rev-vdW-DF2 run on bare Al(111), ordered monolayer of the phosphonic acid C7H9O3P (R-PO(OH)2 → RPO3H* + ½ H2, R = benzyl), 4.84 molecules per nm², 2 per cell (remark: this kind of calculation missed its lab check; such changes were mostly too negative; a thicker slab binds a little more weakly) finished: Φ_coated − Φ_uncoated = -1.69 eV
HSE06 on r²SCAN geometries run on a-InGaZnO₄ at a low density of 5.24 g/cm³, O atom (bonded to 1 In, 1 Ga and 2 Zn; 3.43 Å from the defect) at interstitial H (charge -1; as a hydroxyl; nearest metals Zn at 2.5 Å, Zn at 2.6 Å, In at 2.8 Å, Ga at 2.9 Å and Zn at 3.1 Å) (remark: such values missed their lab check; a learned potential made the glass; the structure isn't a minimum in HSE06; metals trap two of the electrons, and in HSE06 such forms are almost never as stable as charge +1) finished: nuclear quadrupole coupling constant C_Q of ¹⁷O = 3.88 MHz